Computed values

According to PBEsol with a finer k-mesh on r²SCAN+rVV10 geometries, a shorted capacitor of polar (Pca21) ZrO2 (111) between Rh(111) electrodes (6 cation planes thick, fcc Rh strained to fit the film, abrupt single-domain model, polarization counted from cubic fluorite) (remark: the same calculation in HSE06 missed its lab check) has an electron barrier (interface that the polarization points away from) of 1.63 eV, an electron barrier (interface that the polarization points toward) of 1.73 eV, a hole barrier (interface that the polarization points away from) of 2.18 eV and a hole barrier (interface that the polarization points toward) of 2.08 eV.
At the r²SCAN molecular dynamics level, one impact of a neutral 25 eV Ar atom on adsorbate-free buckled-dimer Si(100)-p(2×2) surface (arriving at 90° to the surface plane, directed at a point 0.1 Å from the highest silicon atom, line of approach 0.10 Å from top Si and 1.82 Å from Si 1.4 Å down from the top, target at 0 K, depths beneath the host's outermost atom, negative toward the vacuum) (remark: one trajectory, not a mean) shows a gain in potential energy (at 57.2 fs) of 10.61 eV, a gain in potential energy (at 98.5 fs) of 16.20 eV, a gain in potential energy (at 182.1 fs) of 16.48 eV, a gain in potential energy (at 260.1 fs) of 14.95 eV, a gain in potential energy (at 323.1 fs) of 13.65 eV and a gain in potential energy (at 383.1 fs) of 11.32 eV.
At the ωB97M-V//ωB97X-D3(BJ) level, gaseous CoH(CO)4 (name: tetracarbonylhydridocobalt) shows a root-mean-square radius of the extra electron's orbital in the rearranged anion of 2.1 Å.
According to PBEsol on rescaled r²SCAN geometries, a substrate-free layer, 3.04 nm thick, parallel to the (110) plane of AlNi (Pm-3m) (15 atomic planes, ordered array of 8.6 H adatoms per nm² on the upper surface) has a density of states at the Fermi level (per atom of the conductor) of 0.397 states/(eV atom).
According to r²SCAN+rVV10, the etch step (*Ge)2(*SiH)GeH + HF(g) → (*Ge)2GeHF + *SiH2 (HF breaking the Ge-Si dimer bond) on 2×1-reconstructed Si0.5Ge0.5(100) surface, one H per dimer atom (1.22 nm² supercell) (remark: this method missed its lab check on barriers; one random arrangement of the alloy) has an activation barrier (from the adsorbed state) of 1.52 eV, a transition-state energy (relative to the separated reactants) of 1.35 eV, a reverse barrier of 1.85 eV and an overall barrier (largest rise from any state to a later one) of 1.52 eV.
At the B2GP-PLYP-D3(BJ)//ωB97X-D3(BJ) level, the gas-phase dissociative ionization e⁻ + tBuCl → CH3CClCH3⁺ + CH3 + 2 e⁻ (parent molecule: tert-butyl chloride) (remark: this method's mean absolute error is over its lab check's limit) shows a thermochemical threshold energy at 0 K of 10.77 eV.
At the optB88-vdW//r²SCAN+rVV10 level, the reaction Mo(PhEt)2 → C16H19Mo* + H* (by C-H scission; Mo(PhEt)2 = bis(ethylbenzene)molybdenum) at a full inhibitor layer of butylphosphonic acid (bound by BuPO3H2 → PC4H10O3* + ½ H2; 5.4 per nm²) on pristine W(110) (surface cell area 1.48 nm²) (remark: not checked against measurements; from a constrained structure, not a true saddle) shows a transition-state energy (relative to the separated reactants) of 6.59 eV, an activation barrier (from the adsorbed state) of 7.48 eV and a shift of the transition-state energy by the inhibitor (inhibited less uninhibited surface, each at its best site) of 9.48 eV.
At the HSE06 (partly with r²SCAN force constants) + T-matrix and Boltzmann transport level, vanadium incorporated on the aluminum sublattice in zinc-blende AlAs (F-43m) (charge state 0, 2 unpaired spins, defect concentration 1e20 cm⁻³) (remark: the same calculation in r2SCAN missed its lab check; leaves out scattering by the defect's spin or reorientation) shows a reduction of the lattice thermal conductivity at 300 K of 44 % and an added thermal resistivity at 300 K of 7.8 m K/kW.
According to ωB97M(2) with measured sublimation enthalpies and rev-vdW-DF2's formation energy of the solid, the reaction 3 Rh(CH2CHCH2)3(g) + 4 SiH3N(CH3)2(g) → Rh3Si4(s) + 9 CH3CHCH2(g) + 4 CH3NCH2(g) + 7/2 H2(g) (remark: the same calculation in ωB97M-V missed its lab check) has a reaction enthalpy at 298 K of -5.20 eV.
At the LAK on r²SCAN geometries level, an O atom (bonded to 2 In and 2 Ga at 1.85 to 2.43 Å) in amorphous InGaZnO4 (undefected host, quenched structure no. 6) (remark: such values missed their lab check; a learned potential made the glass) shows a quadrupole coupling C_Q of ¹⁷O of 3.14 MHz.
At the transition-state theory on HSE06-D3(BJ)//r²SCAN+rVV10 level, the reaction N-HfCl3* + NH3 + NH3 → N-HfCl2(NH2)* + NH3·HCl (co-reactant's ligand exchange; following N-H* + HfCl4 → N-HfCl3* + HCl; the grafted Hf is bonded to one N and three NH2 of the surface) on β-Si3N4(0001) with 6.0 NH2 and 6.0 NH per nm² (1.50 nm² cell) (remark: r2SCAN+rVV10 missed its lab check on barriers; the products lie above the transition state) shows a log10 of the rate constant of crossing the barrier in s⁻¹ (from the adsorbed state, 100 °C) of 1.5, a log10 of the rate constant of crossing the barrier in s⁻¹ (from the adsorbed state, 200 °C) of 3.4, a log10 of the rate constant of crossing the barrier in s⁻¹ (from the adsorbed state, 300 °C) of 4.6 and a log10 of the rate constant of crossing the barrier in s⁻¹ (from the adsorbed state, 400 °C) of 5.4.
According to DFT (r2SCAN), the alloy Cu0.917Al0.083 with atoms randomly distributed on an fcc lattice has a lattice constant a of 3.599 Å, a mean Al-Al bond length of 2.716 Å, a mean Al-Cu bond length of 2.552 Å and a mean Cu-Cu bond length of 2.543 Å.